Calculated properties

compound, space group, case, method, remark, emission bandwidth at 0 K for electron capture by a center of charge -1 [eV]
monoclinic hafnium oxide, P2_1/c, "lead incorporated on the hafnium sublattice (Pb_Hf), spin state with total moment 1 μB for defect charge -1 and 0 μB for defect charge -2", DFT (r2SCAN), one charge is never the lowest (negative U); such values missed their lab check, 0.55